Computed values

Compound	Case	Theory	Remark	Result
hexafluorobutadiene adsorbed on bare Cu2O(111)	coverage 0.81 per nm², intact	r²SCAN+rVV10	not checked against measurements; the surface is metastable, as it has a lower form; a bond of the surface opens	E_slab+ads − E_slab − E_ads,free -2.43 eV
TiO2:Y (rutile, 2 Y_Ti + 1 V_O in 12 f.u.)	lowest arrangement found, stress-free, space group P1	r²SCAN+rVV10	not checked against measurements; the rutile cell can't hold a distortion that may lower it	fraction of O character at the top of the valence band 0.98; Ti-projected weight of the conduction band edge 0.89; O-projected weight of the conduction band edge 0.09